compound  case  method  harmonic mean of the directional hole effective masses [m0]
TiNiGe half-Heusler  external pressure of 6 GPa  AM05  0.881